{"formula": "O vacancy with 2 N in place of 2 O beside it near the interface of orthorhombic HfO2(100) on amorphous SiO2", "case": "0.7 Å into the orthorhombic HfO2 from interface 1", "xc": "hybrid DFT (HSE06)", "remark": "one site in one model; a metastable level; the defect moves or rebonds away from this site; includes a wider rearrangement of the stack; this method missed its lab check", "transition level above valence band of orthorhombic HfO2 (0/-1) [eV]": 5.66, "transition level above valence band of orthorhombic HfO2 (-1/-2) [eV]": 5.18}